At the r²SCAN level, Sc replacing Si in molybdenum disilicide in I4/mmm, No. 139 shows a Bader charge of Sc of 1.44 e, a magnetic moment of Sc of 0 μB, a relaxation volume of 9.2 Å³, a shortest Sc-Si distance of 2.65 Å and a shortest Sc-Mo distance of 2.68 Å.
At the HSE06 ΔSCF on r2SCAN+rVV10 geometries level, a surface O atom (bonded to H and Hf, and to In of the adsorbate; 2.1 Å below the adsorbate-free surface's top heavy atom; one of 2 alike) beside intact adsorbed InCl3 on amorphous HfO<sub>2</sub> with a surface OH density of 6.7 nm⁻² (0.84 nm⁻² coverage) (remark: its lab check passed, but had no case like this; one small patch, and a learned potential made the glass) shows a core-level O 1s binding energy (from the vacuum level of the adsorbate-free surface, calibrated to one measured line) of 536.20 eV and a core-level O 1s binding-energy shift (relative to the substrate's own line) of 1.85 eV.
At the binary-encounter-Bethe (BEB) theory on Hartree-Fock orbitals with an ωB97M-V threshold level, gaseous ClOF (name: fluorooxochlorine) (remark: this method missed its lab check) shows a peak total electron-impact ionization cross section of 5.06 Å².
At the r2SCAN-D4/SMD//B3LYP-D4 level, Si–O bond cleavage in the silicon oxynitride cluster model Si(OH)<sub>3</sub>-OSi(NH<sub>2</sub>)<sub>3</sub> by HF together with H<sub>3</sub>O⁺ in aqueous solution (3 extra explicit H2O, [preassociated etchant] = 1 M, associative mechanism) (remark: this method missed its lab check) shows a Gibbs energy barrier at 25 °C (largest rise from the reactants or any minimum reached first) of 34.8 kJ/mol and a log10 of the Eyring rate per bond in s⁻¹ (25 °C, 1 mol/L of preassociated etchant) of 6.7.
At the r²SCAN level, the Σ7(321)[-111] symmetric tilt GB of CsCl-type NiAl with Co replacing Al (1.09 solute atoms/nm²) shows a shortest Co-Ni distance of 2.40 Å, a shortest Co-Al distance of 2.49 Å, a Bader charge of the Co solute of -0.08 e, an expansion normal to the boundary, relative to the clean one of -0.01 Å and a magnetic moment of the Co solute of 1.88 μB.
At the r2SCAN on HSE06 geometries level, the complex formed by vanadium replacing Si and interstitial C in 4H-silicon carbide (4H polytype, charge 0, spin 1/2, on the quasi-cubic site of Si, about Cs symmetry, nucleus: V with 5 C at 1.87 to 2.04 Å, part of the defect and with the most spin) (remark: transition-metal guests' couplings missed their lab check; the orbital term is left out, and may be large) shows an isotropic ⁵¹V hyperfine coupling a of -27.6 MHz and an axial ⁵¹V hyperfine coupling b (A∥ = a + 2b) of -45.7 MHz.
At the HSE06 ΔSCF on r2SCAN+rVV10 geometries level, a C atom (bonded to 2 C and O, and to O of the surface) of intact adsorbed acetylacetone (enol) on bare non-crystalline Al<sub>2</sub>O<sub>3</sub> (0.90 nm⁻² coverage) (remark: not checked against measurements; one small patch, and a learned potential made the glass; at best metastable, as a reacted form is lower) shows a core-level C 1s binding-energy shift (relative to C bonded to O and 2 C in gaseous Hacac, 1.25, 1.43 and 1.50 Å from its heavy neighbours) of 1.30 eV.
At the r2SCAN+rVV10 on r2SCAN geometries level, an extra Mo atom in amorphous Hf2Si2O5N2 (charge +5, Fermi level at mid-gap, mean over cells' lowest sites) (remark: not checked against measurements; a learned potential made the glass) shows a solution energy (against bulk Mo) of 4.85 eV and a solution energy (against a free Mo atom) of -1.13 eV.
At the r²SCAN level, an O atom (bonded to 1 In and 2 Ga; 3.93 Å from the defect) at an O vacancy holding two H (charge +2; as one H on metal and a hydroxyl; the missing O was bonded to 2 In and 1 Ga; nearest metals Ga at 1.9 Å, In at 2.2 Å, In at 2.2 Å, In at 3.4 Å and In at 3.7 Å) in amorphous In-Ga oxide (In:Ga = 2:1) (remark: not checked against measurements; a learned potential made the glass; without the cell's charged background, about 0.2 eV higher per unit of positive charge; with the core hole its sign may differ) shows an initial-state O 1s binding-energy shift (relative to its element's mean in the defect-free film) of -0.12 eV and an initial-state O 1s binding-energy shift (relative to the same atom without the defect) of 0.16 eV.
According to r2SCAN+rVV10, the band of the bend of SiH bonded to three Si (4 modes per cell) at the reacting site after the step H* + H* → H2(g) (with one atom from each of two neighbouring top atoms that aren't dimerised (SiH-H and SiH-H); each site atom also has an outer H) on hydrogen-terminated Si(001) 2×1 surface (2.4 nm² supercell) (remark: not checked against measurements; the product may have lower forms) has an infrared intensity (per cell, field normal to the surface) of 0.4 km/mol.
At the r2SCAN on r2SCAN+rVV10 geometries level, the reaction Si-Si + HCl → Si-Cl + H-Si of one molecule with one Si-Si bond in hydrogenated amorphous silicon, with 10% H (modelled as H12Si108) (at one 2.43 Å bond picked for a low product, with the attacked Si bonded to 4 Si, and the leaving Si to 4 Si at angles of 62°, 91° and 119° to the bond) (remark: the same calculation in r2SCAN+rVV10 missed its lab check on reaction energies; a learned potential made the glass; some cells of the glass have a lower form; the molecule falls apart with no barrier) shows a reaction energy (from the free gas and the empty glass, negative if favourable) of -1.48 eV.
According to r²SCAN, vacancy-assisted diffusion of substitutional Mg on Zn sites in sphalerite (zinc sulphide) (path: the lowest for long-range travel, charge -2) (remark: a rival form or path lies close; not checked against measurements) has a migration volume (positive if pressure raises the barrier) of -3.0 Å³, a slope of the migration barrier with tensile biaxial strain in the (001) plane (minimum over orientations) of -30 meV/%, a slope of the migration barrier with tensile biaxial strain in the (001) plane (maximum over orientations) of 95 meV/%, a slope of the migration barrier with tensile strain under uniaxial stress along [110] (minimum over orientations) of -16 meV/% and a slope of the migration barrier with tensile strain under uniaxial stress along [110] (maximum over orientations) of 68 meV/%.
According to harmonic transition-state theory on optB88-vdW//rev-vdW-DF2, the reaction Hf(NH3)Cp2Cl2* → HfCp2Cl2* + NH3* on Hf/N-terminated HfN(100) (remark: the same calculation in rev-vdW-DF2 missed its lab check on barriers; only an estimate, as no saddle converged) has a log10 of the forward rate constant in s⁻¹ (200 °C) of 11.9, a log10 of the forward rate constant in s⁻¹ (300 °C) of 12.3, a log10 of the forward rate constant in s⁻¹ (400 °C) of 12.6 and a log10 of the backward rate constant in s⁻¹ (300 °C, per site at unit coverages) of 3.8.
According to RPBE, a 4-atom Al cluster on bare C54-TiSi2(001) (unreacted with the surface) (remark: the same calculation in r2SCAN+rVV10 missed its lab check; the thin slab distorts; the surface is metastable, as it has a lower form) has an energy of the heaped or upright form less the flat-lying form of 0.99 eV.
At the r2SCAN+rVV10 level, In-La co-doped wurtzite AlN with 4.17% In and 4.17% La on the cation sites (0 GPa, one Al<sub>44</sub>In<sub>2</sub>La<sub>2</sub>N<sub>48</sub> quasirandom supercell, spatially uniform +P to −P switching through P6_3/mmc) shows a volume per cation site (at the transition state) of 20.76 Å³, a c/a ratio (at the transition state) of 1.281 and a computed band gap (at the transition state) of 3.0 eV.
According to HSE06 on r2SCAN geometries, an O atom (bonded to 3 In and 1 Zn; 3.58 Å from the defect) at an O vacancy with one H 4.0 Å away (charge -1; as H on metal; the missing O was bonded to 2 In and 2 Zn; the metals nearest to the vacant site are Ga at 1.6 Å, In at 1.6 Å, Zn at 2.1 Å, Ga at 3.2 Å and Zn at 3.4 Å) in amorphous indium gallium zinc oxide with an atomic ratio of In:Ga:Zn = 3:1:1 (remark: such values missed their lab check; a learned potential made the glass; it may ionize in a larger cell; metals trap two of the electrons, and in HSE06 such forms are almost never as stable as charge +1) has a quadrupole coupling C_Q of ¹⁷O of 2.18 MHz.
According to r2SCAN+rVV10, a ZrS<sub>2</sub> monolayer capped by HfSSe (Se-Hf-S from the bottom), with the cap layer shifted 5/6 of the long in-plane cell diagonal from AbC CbA stacking (in-plane positions lettered from the bottom up, anions as capitals, layers strained to match, AbC AcB corresponds to 1/3) (remark: not checked against measurements) has an energy relative to AbC AcB stacking of 40.87 meV per unit cell, an interlayer spacing between the facing atomic planes of 3.426 Å and an electrostatic potential step (vacuum above minus below) of 80.4 mV.
According to BEEF-vdW on rev-vdW-DF2 geometries, an ordered monolayer of the thiol C4H10S (R-SH → RS* + ½ H2, R = butyl) on clean Re(0001) single-crystal surface (2-molecule cell, 4.36 molecules/nm²) (remark: not checked against measurements) has a reaction energy per molecule (from the uncoated surface and the gas, negative if favourable) of -1.85 eV and a work function of the uncoated surface of 5.23 eV.
According to r2SCAN+rVV10, Li-P co-doped wurtzite GaN with 4.17% Li and 4.17% P on the cation sites (cell and ions relaxed to zero stress, single Ga<sub>44</sub>Li<sub>2</sub>P<sub>2</sub>N<sub>48</sub> SQS cell) has a mean bond length of Li of 2.017 Å.
At the r2SCAN ΔSCF on HSE06 geometries level, an added F atom (bonded to 1 Si at 1.70 Å; 0.9 Å into the Si from the interface) at a regular Si-Si bond with added F (charge -1; 1.0 Å into the Si from the interface) in a stack of Si<sub>4</sub>O<sub>5</sub>N<sub>2</sub>-covered Si(001) (remark: atoms' shifts narrowly missed their lab check; one small model of the interface; atoms move off their sites; a bond of the stack has broken) shows a core-level F 1s binding energy (from the valence band maximum of Si, calibrated to one measured line) of 683.27 eV.
At the HSE06 ΔSCF on r2SCAN+rVV10 geometries level, an N atom (in F2N; bonded to 2 F, and to Ge of the surface) of reacted NF3 (split into F2N (on Ge) and F (on Ge)) on 2×1-reconstructed Ge(100) slab with both atoms of every dimer singly H-terminated (0.78 nm⁻² coverage) (remark: other products may be lower; less sure, as electrons probably drifted into a level that the hole pulls down) shows a core-level N 1s binding energy (from the vacuum level of the adsorbate-free surface, calibrated to one measured line) of 406.60 eV.
According to r2SCAN+rVV10, the reaction CH3(g) + H* → CH4(g) (abstraction by a radical) at a surface N adatom on H-terminated InN(0001)-(2×2) with N adatoms (surface cell area 1.30 nm²) (remark: not checked against measurements) has a reaction energy (from the separated reactants to the separated products) of 0.08 eV, a reaction energy (from the separated reactants to the adsorbed products, before desorption) of -0.01 eV and a desorption energy of the gaseous product of 0.09 eV.
At the harmonic transition-state theory on rev-vdW-DF2 level, the reaction Ir(EtCp)(cod)* → Ir(cod)* + (EtCp)* on Ir(111) precovered with 3.7 CO per nm² (1.61 nm² cell, cod: 1,5-cyclooctadiene) (remark: this method missed its lab check on clean surfaces' barriers; the barrier may be too high, as the path starts above the reactants' lowest state; any barrier to entering the layer is left out; DFT didn't follow the whole path; may be too fast, as any rise to the separated fragments isn't counted) shows a log10 of the reaction probability per collision from the gas (300 °C, if the layer doesn't block it) of -3.2.
At the LC-ωPBE-D3(BJ)/SMD//B3LYP-D4 level, the aqueous cleavage of the Si-O bond of Si(OSi(OH)3)2(OH)-OSi(OH)3 (a cluster model of SiO2) by water (helped by H3PO4) (3 further explicit waters, etchant at 1 mol/L, associative path) (remark: this method missed its lab check; in ωB97M-V/SMD it lies below a neighboring minimum, so is no barrier from that side) shows a Gibbs energy of the second transition state relative to the separated reactants (H transfer, 25 °C) of 57.2 kJ/mol.
According to PBEsol on HSE06 geometries, vanadium (V, which isn't a vacancy) on Ga's site in InGaZnO4 in P2/m (Ga and Zn ordered in rows, charge 0, spin 1, about Cs symmetry, nucleus: In with 6 O at 2.16 to 2.23 Å, 3.64 Å from the atom with the most spin) has a quadrupole coupling eQVzz/h of ¹¹⁵In of 187 MHz and a net spin on the atom (in its Voronoi cell) of 0.004 electrons.
According to r²SCAN, O bound to the Ta vacancy in TiTaN<sub>2</sub> in I4<sub>1</sub>/amd, No. 141 (O next to 1 Ti, 2 Ta and 3 N, one Ti moved from its own site to an Ta site) (remark: the real crystal is probably full of vacancies, unlike this ideal one) has a vibrational energy ħω of O in the fixed host (lowest of three modes) of 65 meV, a vibrational energy ħω of O in the fixed host (middle of three modes) of 83 meV and a vibrational energy ħω of O in the fixed host (highest of three modes) of 85 meV.
At the r²SCAN level, C_O + H near the interface of amorphous Al<sub>2</sub>O<sub>3</sub> on amorphous InGa<sub>3</sub>Zn<sub>2</sub>O<sub>8</sub> (1.8 Å into the a-InGa<sub>3</sub>Zn<sub>2</sub>O<sub>8</sub> from interface 1) (remark: one site in one model; shallow levels aren't counted; the passivant doesn't stay bonded at the defect; includes a wider rearrangement of the stack) shows a stable charge across the gap of amorphous InGa3Zn2O8 of 7 e.
According to detailed balance with unit sticking on r2SCAN+rVV10//rev-vdW-DF2, adsorbed AlI on Al-terminated Ni<sub>2</sub>Al<sub>3</sub>(10-11) (remark: the same calculation in rev-vdW-DF2 missed its lab check on binding energies) has a log10 of the desorption rate constant in s⁻¹ (200 °C) of -11.9, a log10 of the desorption rate constant in s⁻¹ (300 °C) of -7.1 and a log10 of the desorption rate constant in s⁻¹ (400 °C) of -3.7.
At the r²SCAN level, H_i in a-In-Mg-O (In:Mg = 5:1) (+1 charge state, OH with O bonded to In×3 (2.11/2.21/2.48 Å), d(H···O) = 1.55 Å to the next O) (remark: a learned potential made the glass; this method's wavenumbers just missed their lab check) shows a harmonic O-H stretch wavenumber of 2863 cm-1, a O-H bond length of 1.005 Å and a Bader charge of H of 0.62 e.
At the PBE0-D3(BJ) on r2SCAN+rVV10 geometries level, the reaction Si-Si + H2 → Si-H + H-Si of one molecule with one Si-Si bond in silicon-rich hydrogenated amorphous silicon nitride (SiN:H) with 13% H (modelled as Si52N56H16) (mean over 3 typical bonds) (remark: the same calculation in r2SCAN+rVV10 missed its lab check on reaction energies; the glass is a bond-switching model) shows a reaction energy (from the free gas and the empty glass, negative if favourable) of 0.02 eV.
According to rev-vdW-DF2, gaseous Zn(C11H22N2OPS)2 (C11H22N2OPS has SMILES CC(C)P([S-])(=NC(=O)N1CCCC1)C(C)C) (from the crystalline phase in P-1 with Z<sub>prim</sub> = 2) has a lowest harmonic wavenumber of 8 cm-1.
At the HISS + transition-state theory with r2SCAN prefactors level, V_O in a-In-Ga-Zn-O (In:Ga:Zn = 10:1:1) (177-atom supercell, sample 5) (remark: a learned potential made the glass; not checked against measurements) shows a log10 of the diffusivity's Arrhenius prefactor in cm²/s (charge +2, 100 to 400 °C) of -1.8.